{"compound": "H3PO4-mediated Si–O bond scission in the SiO2 model cluster Si(OH)2F-OSiH3 in water", "system": "no additional explicit H2O molecules, 1 mol/L etchant, associative route", "method": "ωB97M-V/SMD//B3LYP-D4", "remark": "this method missed its lab check", "electronic energy of the product complex relative to the separated reactants [kJ/mol]": -22.1}
{"compound": "H3PO4-mediated Ga–P bond scission in the GaP model cluster Ga(OH)2(H2O)-PH2 in water", "system": "4 additional explicit waters, etchant concentration 1 mol/L, via initial coordination of the entering group to the metal", "method": "ωB97M-V/SMD//B3LYP-D4", "remark": "this method missed its lab check; includes the metal's uptake of water; the metal may hold too few waters", "electronic energy of the product complex relative to the separated reactants [kJ/mol]": -95.9}
{"compound": "the aqueous cleavage of the Si-N bond of SiF3-NHBH2 (a cluster model of SiBN) by H3PO4", "system": "3 further explicit waters, etchant at 1 mol/L, associative path", "method": "ωB97M-V/SMD//B3LYP-D4", "remark": "this method missed its lab check", "electronic energy of the product complex relative to the separated reactants [kJ/mol]": -84.7}
{"compound": "the aqueous cleavage of the Ge-Ge bond of Ge(GeH3)(OH)2-GeH3 (a cluster model of germanium) by HF2⁻", "system": "1 further explicit water, etchant at 1 mol/L, associative path", "method": "ωB97M-V/SMD//B3LYP-D4", "remark": "this method missed its lab check; with so few waters the separated reactants lie too high, so the etchant seems too reactive", "electronic energy of the product complex relative to the separated reactants [kJ/mol]": -66.8}
{"compound": "cleavage of the Ta–O bond by aqueous HF2⁻ in the TaO(OH)2-OTaO(OH)2 cluster model of Ta2O5", "system": "2 additional explicit waters, etchant concentration 1 mol/L, via initial coordination of the entering group to the metal", "method": "ωB97M-V/SMD//B3LYP-D4", "remark": "this method missed its lab check; includes the metal's uptake of water; the metal may hold too few waters; forms with a further bridge, which can be much lower, were left out", "electronic energy of the product complex relative to the separated reactants [kJ/mol]": -177.9}
{"compound": "H3PO4-induced Sn–O bond scission in SnF3-OSi(OH)3 (a cluster representing tin silicate) in water", "system": "3 additional explicit waters, etchant concentration 1 mol/L, via initial coordination of the entering group to the metal", "method": "ωB97M-V/SMD//B3LYP-D4", "remark": "this method missed its lab check; includes the metal's uptake of water; the metal may hold too few waters; forms with a further bridge, which can be much lower, were left out", "electronic energy of the product complex relative to the separated reactants [kJ/mol]": -207.8}
{"compound": "neutral aqueous hydrolysis of Ge(SiH3)(OH)F–SiH3 (a cluster mimicking SiGe) at the Ge–Si bond", "system": "in neat water with 3 additional explicit waters, associative route", "method": "ωB97M-V/SMD//B3LYP-D4", "remark": "this method missed its lab check", "electronic energy of the product complex relative to the separated reactants [kJ/mol]": -48.8}